Calculated properties

harmonic transition-state theory on rev-vdW-DF2 predicts that the reaction Ti(N(CH3)2)3(NH2)(Cp)* + H* → Ti(N(CH3)2)2(NH2)(Cp)* + HN(CH3)2* on N/Ti-terminated TiN(100) (remark: this method missed its lab check on barriers; the saddle is only one stage's, and another may be higher; DFT didn't follow the whole path) has a log₁₀(k1/s⁻¹), forward step, per site with θ = 1 for each adsorbed reactant, T = 200 °C of 3.9, a log₁₀(k1/s⁻¹), forward step, per site with θ = 1 for each adsorbed reactant, T = 300 °C of 5.5, a log₁₀(k1/s⁻¹), forward step, per site with θ = 1 for each adsorbed reactant, T = 400 °C of 6.6 and a log₁₀(k_−1/s⁻¹), reverse step, per site with θ = 1 for each reacting adsorbate, T = 300 °C of -10.8.

harmonic transition-state theory on optB88-vdW//rev-vdW-DF2 gives the elementary step CH3C(C)C(CH)(CH3)O* + O* → CH3C(C)C(C)(CH3)O* + OH* on Ru(0001) (remark: the same calculation in rev-vdW-DF2 missed its lab check on barriers) a log₁₀(k1/s⁻¹), forward step, per site with θ = 1 for each adsorbed reactant, T = 200 °C of -1.9, a log₁₀(k1/s⁻¹), forward step, per site with θ = 1 for each adsorbed reactant, T = 300 °C of 0.8, a log₁₀(k1/s⁻¹), forward step, per site with θ = 1 for each adsorbed reactant, T = 400 °C of 2.7 and a log₁₀(k_−1/s⁻¹), reverse step, per site with θ = 1 for each reacting adsorbate, T = 300 °C of 3.5.

harmonic transition-state theory on optB88-vdW//rev-vdW-DF2 gives the reaction CH3CHCH* → CH3CCH* + H* on Ir(111) (remark: the same calculation in rev-vdW-DF2 missed its lab check on barriers) a log10(k1/s⁻¹), forward step, T = 200 °C of 9.7, a log10(k1/s⁻¹), forward step, T = 300 °C of 10.3, a log10(k1/s⁻¹), forward step, T = 400 °C of 10.7 and a log₁₀(k_−1/s⁻¹), reverse step, per site with θ = 1 for each reacting adsorbate, T = 300 °C of 5.5.

harmonic transition-state theory on rev-vdW-DF2 gives the elementary step CH3C(O)CHC(CH2)O* + O* → CH2C(O)CHC(CH2)O* + OH* on Rh(211) (remark: this method missed its lab check on barriers; the barrier may be too low, as DFT didn't follow the whole path) a log₁₀(k1/s⁻¹), forward step, per site with θ = 1 for each adsorbed reactant, T = 200 °C of 3.6, a log₁₀(k1/s⁻¹), forward step, per site with θ = 1 for each adsorbed reactant, T = 300 °C of 5.1, a log₁₀(k1/s⁻¹), forward step, per site with θ = 1 for each adsorbed reactant, T = 400 °C of 6.2 and a log₁₀(k_−1/s⁻¹), reverse step, per site with θ = 1 for each reacting adsorbate, T = 300 °C of 2.4.

harmonic transition-state theory on rev-vdW-DF2 gives the reaction Mo(PhEt)* + O* → Mo* + cyclo[C(CH2CH3)(O)CHCHCHCHCH]* on Mo(321) (PhEt: ethylbenzene) (remark: this method missed its lab check on barriers; the saddle is only one stage's, and another may be higher; the barrier may be too low, as DFT didn't follow the whole path; DFT didn't follow the whole path) a log₁₀(k1/s⁻¹), forward step, per site with θ = 1 for each adsorbed reactant, T = 200 °C of -13.9, a log₁₀(k1/s⁻¹), forward step, per site with θ = 1 for each adsorbed reactant, T = 300 °C of -9.2, a log₁₀(k1/s⁻¹), forward step, per site with θ = 1 for each adsorbed reactant, T = 400 °C of -6.0 and a log₁₀(k_−1/s⁻¹), reverse step, per site with θ = 1 for each reacting adsorbate, T = 300 °C of 6.0.

harmonic transition-state theory on rev-vdW-DF2 gives the reaction tmeda* + O* → CH3N(CH3)CH2CHN(CH3)CH3* + OH* on Co(0001) (tmeda: tetramethylethylenediamine) (remark: this method missed its lab check on barriers; a lower path, on which other bonds change too, may exist) a log₁₀(k1/s⁻¹), forward step, per site with θ = 1 for each adsorbed reactant, T = 200 °C of -0.7, a log₁₀(k1/s⁻¹), forward step, per site with θ = 1 for each adsorbed reactant, T = 300 °C of 1.7, a log₁₀(k1/s⁻¹), forward step, per site with θ = 1 for each adsorbed reactant, T = 400 °C of 3.3 and a log₁₀(k_−1/s⁻¹), reverse step, per site with θ = 1 for each reacting adsorbate, T = 300 °C of 1.5.

harmonic transition-state theory on rev-vdW-DF2 gives the elementary step Ir(CH3NC(CH3)NCH2)* ⟶ Ir* + CH3NC(CH3)NCH2* on Al/Ir-terminated IrAl(110) (remark: this method missed its lab check on barriers; the barrier may be too low, as DFT didn't follow the whole path) a log10(k1/s⁻¹), forward step, T = 200 °C of 3.1, a log10(k1/s⁻¹), forward step, T = 300 °C of 4.8, a log10(k1/s⁻¹), forward step, T = 400 °C of 6.0 and a log₁₀(k_−1/s⁻¹), reverse step, per site with θ = 1 for each reacting adsorbate, T = 300 °C of 4.9.

harmonic transition-state theory on rev-vdW-DF2 gives the reaction Al(CH3CH(CH3)O)(N(CH3)2)2* → Al(CH3CH(CH3)O)(N(CH3)2)* + N(CH3)2* on Al-terminated Al3Ti(110) (remark: this method missed its lab check on barriers) a log10(k1/s⁻¹), forward step, T = 200 °C of 7.2, a log10(k1/s⁻¹), forward step, T = 300 °C of 8.4, a log10(k1/s⁻¹), forward step, T = 400 °C of 9.2, a log₁₀(k_−1/s⁻¹), reverse step, per site with θ = 1 for each reacting adsorbate, T = 300 °C of 6.4 and a log10 of the reaction probability per incident gas molecule at 300 °C of 0.0.

harmonic transition-state theory on optB88-vdW//rev-vdW-DF2 predicts that CH3CC* → CH3* + C2* on Al-terminated RuAl(100) (remark: the same calculation in rev-vdW-DF2 missed its lab check on barriers) has a log10(k1/s⁻¹), forward step, T = 200 °C of 2.0, a log10(k1/s⁻¹), forward step, T = 300 °C of 3.9, a log10(k1/s⁻¹), forward step, T = 400 °C of 5.3 and a log₁₀(k_−1/s⁻¹), reverse step, per site with θ = 1 for each reacting adsorbate, T = 300 °C of 3.6.

harmonic transition-state theory on r2SCAN+rVV10//rev-vdW-DF2 gives the surface reaction CH3N_ads → CH3_ads + N_ads on CoSi(100), Co/Si termination (remark: the same calculation in rev-vdW-DF2 missed its lab check on barriers; the slab's lower magnetic state isn't used) a log10(k1/s⁻¹), forward step, T = 200 °C of -2.9, a log10(k1/s⁻¹), forward step, T = 300 °C of -0.1 and a log10(k1/s⁻¹), forward step, T = 400 °C of 1.9.

harmonic transition-state theory on rev-vdW-DF2 gives the reaction PH* → H* + P* on Si-terminated IrSi(011) (axes b < a < c) (remark: this method missed its lab check on barriers) a log10(k1/s⁻¹), forward step, T = 200 °C of 10.0, a log10(k1/s⁻¹), forward step, T = 300 °C of 10.5, a log10(k1/s⁻¹), forward step, T = 400 °C of 10.9 and a log₁₀(k_−1/s⁻¹), reverse step, per site with θ = 1 for each reacting adsorbate, T = 300 °C of 10.9.

harmonic transition-state theory on r2SCAN+rVV10//rev-vdW-DF2 predicts that the reaction AlF* + H* → Al* + HF* on Al-terminated γ-TiAl(110) (remark: the same calculation in rev-vdW-DF2 missed its lab check on barriers; the saddle has no imaginary mode on a rigid slab; the slab's lower magnetic state isn't used) has a log₁₀(k1/s⁻¹), forward step, per site with θ = 1 for each adsorbed reactant, T = 200 °C of -18.0, a log₁₀(k1/s⁻¹), forward step, per site with θ = 1 for each adsorbed reactant, T = 300 °C of -12.5, a log₁₀(k1/s⁻¹), forward step, per site with θ = 1 for each adsorbed reactant, T = 400 °C of -8.6 and a log₁₀(k_−1/s⁻¹), reverse step, per site with θ = 1 for each reacting adsorbate, T = 300 °C of 11.1.

harmonic transition-state theory on RPBE//rev-vdW-DF2 gives the reaction PH2* → PH* + H* on Ru/Si-terminated CsCl-type RuSi(110) a log10(k1/s⁻¹), forward step, T = 200 °C of 5.1, a log10(k1/s⁻¹), forward step, T = 300 °C of 6.5, a log10(k1/s⁻¹), forward step, T = 400 °C of 7.4 and a log₁₀(k_−1/s⁻¹), reverse step, per site with θ = 1 for each reacting adsorbate, T = 300 °C of 8.9.

harmonic transition-state theory on r2SCAN+rVV10//rev-vdW-DF2 gives the H-elimination step BH2N(C(CH3)(NCH3))(CH3)(ad) → BHN(C(CH3)(NCH3))(CH3)(ad) + H(ad) on Cu(111) (remark: the same calculation in rev-vdW-DF2 missed its lab check on barriers) a log10(k1/s⁻¹), forward step, T = 200 °C of 6.6, a log10(k1/s⁻¹), forward step, T = 300 °C of 7.8, a log10(k1/s⁻¹), forward step, T = 400 °C of 8.7, a log₁₀(k_−1/s⁻¹), reverse step, per site with θ = 1 for each reacting adsorbate, T = 300 °C of 10.8 and a log10 of the reaction probability per incident gas molecule at 300 °C of 0.0.

harmonic transition-state theory on rev-vdW-DF2 predicts that HCHO* dissociation to CH2* + O* on Ni-terminated δ-Ni2Si(100) (cell axes ordered b < a < c) (remark: this method missed its lab check on barriers) has a log10(k1/s⁻¹), forward step, T = 200 °C of 6.3, a log10(k1/s⁻¹), forward step, T = 300 °C of 7.5, a log10(k1/s⁻¹), forward step, T = 400 °C of 8.3, a log₁₀(k_−1/s⁻¹), reverse step, per site with θ = 1 for each reacting adsorbate, T = 300 °C of 2.9 and a log10 of the reaction probability per incident gas molecule at 300 °C of -0.6.

harmonic transition-state theory on RPBE//rev-vdW-DF2 gives the reaction SiH3SiH2* → SiH3* + SiH2* on Si-terminated Mo3Si(110) (remark: an adsorbate has partly split) a log10(k1/s⁻¹), forward step, T = 200 °C of 8.6, a log10(k1/s⁻¹), forward step, T = 300 °C of 9.4 and a log10(k1/s⁻¹), forward step, T = 400 °C of 9.9.

harmonic transition-state theory on RPBE//rev-vdW-DF2 gives the reaction NiCp(NO)* → Ni(Cp)* + NO* on Ni/Si-terminated NiSi(111) a log10(k1/s⁻¹), forward step, T = 200 °C of 9.5, a log10(k1/s⁻¹), forward step, T = 300 °C of 10.1, a log10(k1/s⁻¹), forward step, T = 400 °C of 10.5, a log₁₀(k_−1/s⁻¹), reverse step, per site with θ = 1 for each reacting adsorbate, T = 300 °C of 4.1 and a log10 of the reaction probability per incident gas molecule at 300 °C of 0.0.

harmonic transition-state theory on optB88-vdW//rev-vdW-DF2 predicts that the reaction Ti(CH3C(CH3)O)* → Ti* + CH3C(CH3)O* on Si-terminated C54-TiSi2(111) (remark: the same calculation in rev-vdW-DF2 missed its lab check on barriers; the barrier may be too low, as DFT didn't follow the whole path) has a log10(k1/s⁻¹), forward step, T = 200 °C of -3.6, a log10(k1/s⁻¹), forward step, T = 300 °C of -0.8, a log10(k1/s⁻¹), forward step, T = 400 °C of 1.1 and a log₁₀(k_−1/s⁻¹), reverse step, per site with θ = 1 for each reacting adsorbate, T = 300 °C of 7.0.

harmonic transition-state theory on RPBE//rev-vdW-DF2 predicts that Al(CH3)ClI* → AlClI* + CH3* on Al-terminated Al3Ta(110) (remark: the saddle has no imaginary mode on a rigid slab) has a log10(k1/s⁻¹), forward step, T = 200 °C of 4.6, a log10(k1/s⁻¹), forward step, T = 300 °C of 6.0, a log10(k1/s⁻¹), forward step, T = 400 °C of 6.9, a log₁₀(k_−1/s⁻¹), reverse step, per site with θ = 1 for each reacting adsorbate, T = 300 °C of 9.1 and a log10 of the reaction probability per incident gas molecule at 300 °C of -1.9.

harmonic transition-state theory on r2SCAN+rVV10//rev-vdW-DF2 predicts that the reaction Sc(Me-amd)3* + H* → Sc(Me-amd)2* + HMe-amd* on Al/Sc-terminated Al3Sc(111) (HMe-amd: N,N'-dimethylacetamidine, Me-amd: N,N'-dimethylacetamidinate) (remark: the same calculation in rev-vdW-DF2 missed its lab check on barriers; the saddle is only one stage's, and another may be higher; DFT didn't follow the whole path) has a log₁₀(k1/s⁻¹), forward step, per site with θ = 1 for each adsorbed reactant, T = 200 °C of -0.9, a log₁₀(k1/s⁻¹), forward step, per site with θ = 1 for each adsorbed reactant, T = 300 °C of 1.6, a log₁₀(k1/s⁻¹), forward step, per site with θ = 1 for each adsorbed reactant, T = 400 °C of 3.4 and a log₁₀(k_−1/s⁻¹), reverse step, per site with θ = 1 for each reacting adsorbate, T = 300 °C of 4.5.

harmonic transition-state theory on RPBE//rev-vdW-DF2 predicts that Al(C2H5)Cl2* → Al(C2H5)Cl* + Cl* on the Al-terminated θ-CuAl2(001) surface has a log10(k1/s⁻¹), forward step, T = 200 °C of 10.8, a log10(k1/s⁻¹), forward step, T = 300 °C of 11.2, a log10(k1/s⁻¹), forward step, T = 400 °C of 11.5, a log₁₀(k_−1/s⁻¹), reverse step, per site with θ = 1 for each reacting adsorbate, T = 300 °C of 10.6 and a log10 of the reaction probability per incident gas molecule at 300 °C of -0.1.

harmonic transition-state theory on RPBE//rev-vdW-DF2 predicts that Al(CH3)3Cl* → Al(CH3)2Cl* + CH3* on Al/Rh-terminated RhAl(110) (remark: a pose with a barely broken bond is lower) has a log10(k1/s⁻¹), forward step, T = 200 °C of 11.8, a log10(k1/s⁻¹), forward step, T = 300 °C of 11.9 and a log10(k1/s⁻¹), forward step, T = 400 °C of 12.0.

harmonic transition-state theory on RPBE//rev-vdW-DF2 predicts that MoOI4* → MoI4* + O* on the Mo/Si-terminated (110) surface of tetragonal MoSi2 has a log10(k1/s⁻¹), forward step, T = 200 °C of 4.6, a log10(k1/s⁻¹), forward step, T = 300 °C of 5.9, a log10(k1/s⁻¹), forward step, T = 400 °C of 6.9, a log₁₀(k_−1/s⁻¹), reverse step, per site with θ = 1 for each reacting adsorbate, T = 300 °C of 0.6 and a log10 of the reaction probability per incident gas molecule at 300 °C of 0.0.

harmonic transition-state theory on r2SCAN+rVV10//rev-vdW-DF2 gives the surface reaction BBB* → B2* + B* on the Si-terminated MnP-type RhSi(011) surface (axes b < a < c) (remark: the same calculation in rev-vdW-DF2 missed its lab check on barriers) a log10(k1/s⁻¹), forward step, T = 200 °C of 2.2, a log10(k1/s⁻¹), forward step, T = 300 °C of 4.0, a log10(k1/s⁻¹), forward step, T = 400 °C of 5.3 and a log₁₀(k_−1/s⁻¹), reverse step, per site with θ = 1 for each reacting adsorbate, T = 300 °C of 10.6.